Computed values

Within GGA-PBEsol, a hafnium dopant on a magnesium site in MgO (charge +1, 1 unpaired electron) (remark: the force constants are rough; sensitive to a small gap between the defect's levels) is found to have a stretching force constant between hafnium and each of its 2 nearest oxygen atoms of 6.8 eV/Å² and a Hf–O stretching force constant for the 3rd to 6th nearest O atoms of 6.8 eV/Å².